DFT results

NiCl₂(10-14), ligand transfer Cl* + CF3COOH → CF3COO* + HCl, which hands CF3COO to a top Ni atom (originally bonded to 5 Cl), 1.44 nm² surface cell / r²SCAN+rVV10 / Bader charge of the reacting Cl atom at the transition state: -0.33 e / Bader charge of the reacting H atom at the transition state: 0.39 e
amorphous InGaZnO_x (In/Ga/Zn molar ratio 1/3/2), O atom (bonded to 2 In and 1 Ga; 2.96 Å from the defect) at interstitial H (charge -1; as a hydroxyl; nearest metals Ga at 2.4 Å, Ga at 2.5 Å, Ga at 2.5 Å, Ga at 2.7 Å and In at 3.3 Å) / LAK on r²SCAN geometries (remark: such values missed their lab check; a learned potential made the glass; it may ionize in a larger cell; metals trap two of the electrons, and in HSE06 such forms are almost never as stable as charge +1) / quadrupole coupling C_Q of ¹⁷O: 4.59 MHz
Ru-doped Σ9 (221)[1-10] symmetric tilt grain boundary in bcc Mo, solute coverage of one atom per 0.89 nm² / PBEsol (remark: the same calculation in r2SCAN missed its lab check) / segregation energy from a substitutional site in bulk Mo (negative if bound) (most stable site): -1.34 eV
amorphous In-Ga-Zn oxide (In:Ga:Zn = 1:4:1), H atom (neighbours Ga at 1.55 Å (which has 3 O), Zn at 1.71 Å (4 O); nearest O at 2.22 and 2.59 Å) at interstitial H (charge -1; as H on metal; nearest metals Ga at 1.5 Å, Zn at 1.7 Å, Ga at 2.9 Å, Ga at 3.3 Å and Ga at 3.4 Å) / r²SCAN (remark: such values missed their lab check, which had only other elements; a learned potential made the glass; usually not the lowest form at this charge) / quadrupole coupling C_Q of ²H: 0.098 MHz / field-gradient asymmetry η: 0.22
a bilayer of α-In2Se3 (fourfold side up) on α-In2Se3 (fourfold side down) sliding from AbBcA BaCcB to AbBcA CbAaC stacking, at -2% biaxial strain, sites lettered from the bottom, anions in capitals / optB86b-vdW (remark: not checked against measurements; a layer's own planes slip at some shifts, so it may keep its form only by symmetry) / lattice constant (fixed at the lone layer's with this strain): 3.966 Å / change in the electrostatic potential step (vacuum above minus below): -52.0 mV / switchable 2D polarization (half the magnitude of the change in the vertical dipole per area): 0.230 pC/m
bare amorphous HfO₂ surface, reaction Hf(CH3COO)3* + CH3COOH(g) → Hf(CH3COO)4* + H* (on O) at a top Hf atom (originally bonded to 5 O), 1.19 nm² surface cell / rev-vdW-DF2//r²SCAN+rVV10 (remark: not checked against measurements; a state may be metastable; crowded by its periodic images; one patch of a glass that a learned potential made) / reaction energy of the ligand's uptake: -1.13 eV
gaseous Hf(NH3), name: amminehafnium / ωB97M-V//ωB97X-D3(BJ) / Hf 5d share of the orbital emptied by vertical ionization: 91 % / share of the orbital emptied by vertical ionization that lies outside the free atoms' occupied shells: 7 % / root-mean-square radius of the orbital emptied by vertical ionization: 1.5 Å
gaseous PHBr2, name: dibromophosphine / ωB97X-D3(BJ) / P-H distance: 1.413 Å / P-Br distance (center to ligand): 2.211 Å / Br-P-Br angle: 102 degrees / Br-P-H angle: 95 degrees
amorphous Si3N4 with 4.3 NH2 and 4.3 NH per nm², etch step (*N)3Si(NH2) + HF(g) + H2O(g) → (*N)2SiF(NH2) + *NH + H2O(g) (HF breaking the Si-N back bond, with H2O as the proton's relay), at the Si that starts bonded to N at 1.72, N at 1.75, N at 1.77 and N at 1.77 Å, whose 1.77 Å bond breaks, 1.16 nm² cell / HSE06-D3(BJ)//r²SCAN+rVV10 (remark: r2SCAN+rVV10 missed its lab check on barriers; a lower path may exist; its edge-sharing tetrahedra may be unusually reactive; one patch of a glass that a learned potential made; one site of one small amorphous model; the surface is metastable, as it has a lower form) / activation barrier (from the adsorbed state): 1.81 eV / transition-state energy (relative to the separated reactants): 0.49 eV / reverse barrier (from the adsorbed products): 1.97 eV
SiHCl* → SiCl* + H* on Ru(0001) / harmonic transition-state theory on optB88-vdW//rev-vdW-DF2 (remark: the same calculation in rev-vdW-DF2 missed its lab check on barriers) / log10 of the backward rate constant in s⁻¹ (300 °C, per site at unit coverages): 10.2
organosilicate glass (SiCOH) with CH2 as a quarter of its bridges (modelled as Si32C16O48H32), reaction Si-C + H2O → Si-OH + H-C of one molecule with one Si-C bond, at one 1.86 Å bond picked as typical, with the attacked Si bonded to 3 O and 1 C, and the leaving C to 2 H and 2 Si at angles of 106°, 109° and 117° to the bond, at the transition state / r²SCAN+rVV10 (remark: the glass is a bond-switching model) / imaginary wavenumber with the rest of the glass held still: 1060 cm-1 / distance from the attacked Si to the leaving C: 2.23 Å / distance from the attacked Si to the molecule's O: 1.83 Å / distance from the molecule's O to the transferred H: 1.25 Å / distance from the leaving C to the transferred H: 1.33 Å
hydrogenated amorphous silicon carbonitride (SiCN:H) with 39% H (modelled as Si36N22C28H54), reaction Si-C + H2O → Si-OH + H-C of one molecule with one Si-C bond, at one 1.92 Å bond picked for a low transition state, with the attacked Si bonded to 2 N and 2 C, and the leaving C to 1 H and 3 Si at angles of 93°, 102° and 146° to the bond / r²SCAN on r²SCAN+rVV10 geometries (remark: the same calculation in r2SCAN+rVV10 missed its lab check on reaction energies; the glass is a bond-switching model) / reaction energy (from the free gas and the empty glass, negative if favourable): -0.90 eV
vacant O site near the boundary between non-crystalline HfO₂ and non-crystalline In₃GaZn₂O₈, 0.5 Å into the amorphous In3GaZn2O8 from interface 2, total charge 0, reaction: the O vacancy + H2 → 2 H on its cations / HISS (remark: one path at one site in one model; may include a change elsewhere in the stack; a lower spin state wasn't relaxed; not checked against measurements) / reverse barrier: 1.68 eV
amorphous InGaZnO_x (In/Ga/Zn molar ratio 2/1/1), Zn atom (bonded to 4 O; 3.49 Å from the defect) at an O vacancy holding one H (charge +1; as H on metal; the missing O was bonded to 2 In and 2 Zn; nearest metals Zn at 1.8 Å, Zn at 2.0 Å, In at 2.3 Å, In at 2.6 Å and Ga at 3.4 Å) / HSE06 on r²SCAN geometries (remark: such values missed their lab check; a learned potential made the glass) / quadrupole coupling C_Q of ⁶⁷Zn: 12.6 MHz
isolated Fe⁰–Br⁰ atom pair, lowest of the calculated electronic states / scalar-relativistic r²SCAN / highest occupied orbital energy (0.6 Å apart): -4.47 eV / highest occupied orbital energy (0.7 Å apart): -5.21 eV / highest occupied orbital energy (0.8 Å apart): -5.53 eV / highest occupied orbital energy (0.9 Å apart): -5.03 eV / highest occupied orbital energy (1 Å apart): -4.72 eV / highest occupied orbital energy (1.1 Å apart): -4.53 eV
zinc blende gallium(III) arsenide, Ga-site Ba, off-centre Ba configuration, q = -1, n_def = 1 × 10^20 cm^-3, phonon–electron scattering omitted / PBEsol (partly with r²SCAN force constants) + T-matrix and Boltzmann transport (remark: the same calculation in r2SCAN missed its lab check on dopants that give free carriers; the defect's scattering is probably a little low; from a small supercell, whose images affect the defect strongly; rough, as an atom is too loosely held to be harmonic) / lattice thermal conductivity at 200 K: 14.3 W/(m K) / lattice thermal conductivity at 400 K: 9.76 W/(m K) / lattice thermal conductivity at 600 K: 7.46 W/(m K)